DFT results

α-Sn [Fd-3m], (110) surface, 18.8 Å film, hydrogen-capped by PBE (remark: doubtful) -> vacuum work function 4.51 eV
CaN2 [I4/mmm], (100) surface, 3.5 Å film by PBEsol -> vacuum work function 2.88 eV